First-principles data

[r²SCAN0] MgSe in P42/mnm, No. 136, at 1.5 GPa: calculated energy gap = 4.78 eV; vs expt.: MgSe (zincblende, F-43m) at ambient pressure: band gap = 4.0 eV
[GGA-PBEsol] sulvanite-type Cu3TaTe4 (remark: without LO-TO splitting): highest phonon wavenumber at q = 0 (without LO–TO splitting) = 225 1/cm
[PET-OMat-S (machine-learned potential)] SrGe2Se3 in P-3m1, No. 164: average volume per atom = 25.7 Å³/atom
[MS2] Zr2MoAu in Fm-3m: calculated energy gap = 0.00 eV